DFT results

When dissociative ionization of gas-phase SiClI3 by electron impact to give SiClI2⁺ + I + 2e⁻ is calculated with B2GP-PLYP-D3(BJ)//ωB97X-D3(BJ) (remark: not checked against measurements), the 0 K thermochemical limit for the reaction is 10.23 eV.